First-principles data

crystal & symmetry & case & theory & E$_{form}$ [eV] \\
\hline
stannite Cu$_{2}$ZnSiTe$_{4}$ & I$\bar{4}$2m & neutral tellurium vacancy, under tellurium-rich conditions & HSE06 & 2.4 \\
Ga2 Mg1 Te4 & I$\bar{4}$ & neutral tellurium vacancy, under tellurium-rich conditions & r²SCAN+rVV10 & 2.5 \\
β-LaSc3(BO3)4 & R32 & neutral O vacancy, O-rich & r2SCAN & 6.7 \\
TaMoN2 & Pmmn & neutral N vacancy, N-rich & r2SCAN & 0.0 \\
hexagonal perovskite Ba$_{5}$Nb$_{4}$O$_{15}$ & - & neutral oxygen vacancy, under oxygen-rich conditions & r2SCAN & 5.7 \\
LiAlTiO4 & Imma & neutral O vacancy, O-rich & r2SCAN & 6.1 \\
N4 Y3 Zr1 & Cmmm & neutral nitrogen vacancy, under nitrogen-rich conditions & r2SCAN & 4.2 \\
LTT La$_{2}$NiO$_{4}$ & - & neutral oxygen vacancy, under oxygen-rich conditions & r²SCAN+U & 5.1 \\